| Compound | Symmetry | Case | Theory | Remark | Result |
|---|---|---|---|---|---|
| aluminium | Fm-3m | freestanding [100]-oriented nanowire, 2.35 nm in diameter,, 109 atoms per period | RPBE on rescaled r2SCAN geometries | not checked against measurements | energy per atom relative to the bulk crystal at 0 K 0.165 eV per atom; surface excess energy based on nominal area at 0 K 0.94 J m⁻² |
| NbP | I41md | free-standing 0.66 nm thick (112) film, 6 atomic layers, unlike faces with the top one Nb-terminated | r2SCAN | not checked against measurements; magnetic here, unlike the bulk, perhaps spuriously | energy per atom relative to the bulk crystal at 0 K 0.659 eV per atom; surface excess energy based on nominal area at 0 K 2.15 J m⁻² |
| W | Im-3m | free-standing 0.9 nm thick (110) film, 4 atomic layers | RPBE on rescaled r2SCAN geometries | not checked against measurements | energy per atom relative to the bulk crystal at 0 K 0.699 eV per atom; surface excess energy based on nominal area at 0 K 3.10 J m⁻² |
| TaP | I41md | free-standing 0.49 nm diameter [100] nanowire, 4 atoms per repeat, as Ta2P2 | RPBE on rescaled r2SCAN geometries | not checked against measurements | energy per atom relative to the bulk crystal at 0 K 1.619 eV per atom; surface excess energy based on nominal area at 0 K 1.99 J m⁻² |
| nickel monoaluminide | Pm-3m | freestanding 2.23 nm thick membrane with (110) surface orientation, made, 11 monolayers | PBEsol on rescaled r2SCAN geometries | not checked against measurements | energy per atom relative to the bulk crystal at 0 K 0.119 eV per atom; surface excess energy based on nominal area at 0 K 1.81 J m⁻² |
| moly disilicide | I4/mmm | freestanding 2.96 nm thick membrane with (101) surface orientation, made, atomic layers: 30, termination: Si on Mo (both surfaces), as-cut outer layer spacing: 0.99 Å | r2SCAN | not checked against measurements | energy per atom relative to the bulk crystal at 0 K 0.131 eV per atom; surface excess energy based on nominal area at 0 K 2.33 J m⁻² |
| AlPt | P2_13 | freestanding [100]-oriented nanowire, 1.58 nm in diameter,, 66-atom Al33Pt33 repeat unit | PBEsol on rescaled r2SCAN geometries | not checked against measurements | energy per atom relative to the bulk crystal at 0 K 0.445 eV per atom; surface excess energy based on nominal area at 0 K 1.95 J m⁻² |
| gold | Fm-3m | freestanding [100]-oriented nanowire, 0.57 nm in diameter,, 6 atoms per period | RPBE on rescaled r2SCAN geometries | not checked against measurements; partly reconstructed from the ideal cut | energy per atom relative to the bulk crystal at 0 K 0.586 eV per atom; surface excess energy based on nominal area at 0 K 0.74 J m⁻² |
| CoSi2 | Fm-3m | free-standing 2.45 nm thick (111) film, 24 atomic layers, both faces Si-terminated and cut 0.77 Å above the next Co layer | PBEsol on rescaled r2SCAN geometries | not checked against measurements | energy per atom relative to the bulk crystal at 0 K 0.110 eV per atom; surface excess energy based on nominal area at 0 K 1.73 J m⁻² |
| molybdenum monophosphide | P-6m2 | freestanding 1.11 nm thick membrane with (0001) surface orientation, made, 7 atomic layers, symmetric P termination | r2SCAN | not checked against measurements | formation energy per atom relative to the bulk compound at 0 K (chemical potential of excess atoms taken from black phosphorus) 0.216 eV per atom; excess energy per unit nominal surface area at 0 K with black P as the reference for surplus atoms 1.33 J m⁻² |
| tantalum monoarsenide | I4_1md | freestanding [100]-oriented nanowire, 1.64 nm in diameter,, 42-atom Ta21As21 repeat unit | PBEsol on rescaled r2SCAN geometries | not checked against measurements; partly reconstructed from the ideal cut | energy per atom relative to the bulk crystal at 0 K 0.589 eV per atom; surface excess energy based on nominal area at 0 K 2.26 J m⁻² |
| Rh | Fm-3m | free-standing 1.71 nm thick (100) film, 9 atomic layers | RPBE on rescaled r2SCAN geometries | not checked against measurements | energy per atom relative to the bulk crystal at 0 K 0.217 eV per atom; surface excess energy based on nominal area at 0 K 2.11 J m⁻² |
| platinum | Fm-3m | freestanding 1.81 nm thick membrane with (111) surface orientation, made, 8 monolayers | RPBE on rescaled PBEsol geometries | not checked against measurements | energy per atom relative to the bulk crystal at 0 K 0.138 eV per atom; surface excess energy based on nominal area at 0 K 1.28 J m⁻² |
| TiSi2 | Fddd | free-standing 1.07 nm thick (001) film, with a the shortest axis and c the longest, 5 atomic layers | PBEsol on rescaled r2SCAN geometries | not checked against measurements | energy per atom relative to the bulk crystal at 0 K 0.349 eV per atom; surface excess energy based on nominal area at 0 K 2.15 J m⁻² |
| scandium trialuminide | Pm-3m | freestanding 1.42 nm thick membrane with (111) surface orientation, made, 6 monolayers | RPBE on rescaled r2SCAN geometries | not checked against measurements | energy per atom relative to the bulk crystal at 0 K 0.172 eV per atom; surface excess energy based on nominal area at 0 K 1.11 J m⁻² |
| copper | Fm-3m | freestanding [111]-oriented nanowire, 1.27 nm in diameter,, 69 atoms per period | PBEsol on rescaled r2SCAN geometries | not checked against measurements | energy per atom relative to the bulk crystal at 0 K 0.445 eV per atom; surface excess energy based on nominal area at 0 K 2.00 J m⁻² |
| nickel monosilicide | Pnma | freestanding [001]-oriented nanowire, 0.47 nm in diameter,, 8-atom Ni4Si4 repeat unit | RPBE on rescaled r2SCAN geometries | not checked against measurements | energy per atom relative to the bulk crystal at 0 K 1.124 eV per atom; surface excess energy based on nominal area at 0 K 1.71 J m⁻² |
| ruthenium metal | P6_3/mmc | freestanding [10-10]-oriented nanowire, 0.47 nm in diameter,, 6 atoms per period | r2SCAN | not checked against measurements; magnetic here, unlike the bulk, perhaps spuriously | energy per atom relative to the bulk crystal at 0 K 2.399 eV per atom; surface excess energy based on nominal area at 0 K 3.33 J m⁻² |
| Co | Fm-3m | free-standing 0.2 nm thick (111) film, 1 atomic layer | r2SCAN on rescaled PBEsol geometries | not checked against measurements | energy per atom relative to the bulk crystal at 0 K 1.660 eV per atom; surface excess energy based on nominal area at 0 K 2.49 J m⁻² |
| dinickel silicide | Pnma | freestanding [010]-oriented nanowire, 0.47 nm in diameter,, 6-atom Ni4Si2 repeat unit | RPBE on rescaled r2SCAN geometries | not checked against measurements | energy per atom relative to the bulk crystal at 0 K 1.081 eV per atom; surface excess energy based on nominal area at 0 K 1.83 J m⁻² |
| ZrN | Fm-3m | free-standing 1.72 nm thick (111) film, 13 atomic layers, both faces Zr-terminated | r2SCAN | not checked against measurements; magnetic here, unlike the bulk, perhaps spuriously | formation energy per atom relative to the bulk compound at 0 K (chemical potential of excess atoms taken from zirconium metal) 0.157 eV per atom; excess energy normalised by nominal surface area (T = 0 K, extra atoms referred to zirconium metal) 1.80 J m⁻² |
| Mo2N | I41/amd | free-standing 0.79 nm thick (001) film, 12 atomic layers | PBEsol on rescaled r2SCAN geometries | not checked against measurements | energy per atom relative to the bulk crystal at 0 K 0.360 eV per atom; surface excess energy based on nominal area at 0 K 1.93 J m⁻² |
| titanium monosilicide | Pnma | freestanding [100]-oriented nanowire, 0.42 nm in diameter,, 6-atom Ti3Si3 repeat unit | PBEsol on rescaled r2SCAN geometries | not checked against measurements; partly reconstructed from the ideal cut | energy per atom relative to the bulk crystal at 0 K 2.231 eV per atom; surface excess energy based on nominal area at 0 K 2.55 J m⁻² |
| cobalt monoaluminide | Pm-3m | freestanding [110]-oriented nanowire, 0.85 nm in diameter,, 20-atom Al10Co10 repeat unit | PBEsol | not checked against measurements | energy per atom relative to the bulk crystal at 0 K 1.002 eV per atom; surface excess energy based on nominal area at 0 K 3.02 J m⁻² |